Calculated properties

rVV10 run on C6H10O3 (space group P32) finished: wavenumber of the lowest-lying optical phonon at the Brillouin zone centre (negative if imaginary) = 34.97 1/cm
PBEsol run on CrMn3Ni2 (space group Amm2), at 4 GPa finished: computed VBM–CBM gap = 0.00 eV
AK13 run on PNO2F6 (space group #12), +1% equibiaxial strain in (001) finished: computed direct band gap = 3.266 eV
PBEsol run on Ca2Ni2O5 (space group #123) finished: mean atomic volume = 11.0 Å3/atom
LDA run on ZrTa3Pt2Ge4 (space group #8), uniaxial strain ε = +1% along [001] finished: mean density of states in a window of roughly ±0.2 eV centred on EF = 0.372 states/eV per atom
PBEsol run on Co2CuIn2 (space group I4/mmm), -2.4% uniaxial strain along [100] finished: c lattice constant = 16.60 Å, crystal density = 9.371 g cm⁻³, ⟨dNN⟩ = 2.606 Å, shortest center-to-vertex distance in the Co coordination polyhedron = 2.418 Å, maximum first-shell bond length around cobalt = 3.015 Å, mean transverse normal strain = 1.123 %
rev-vdW-DF2 run on SnC2N2Se2 (space group #2), at p = 2 GPa (remark: doubtful) finished: conduction-band effective mass = 1.01 mₑ
PET-OMAD-S (machine-learned potential) run on NaSbSeTe (space group #160) finished: isotropic shear modulus μ (Hill approximation) = 16.32 GPa, isotropic Young's modulus in the Voigt–Reuss–Hill (VRH) scheme = 41.72 GPa, C11 = 59.74 GPa, C12 = 19.73 GPa, C13 = 21.07 GPa, C33 = 42.68 GPa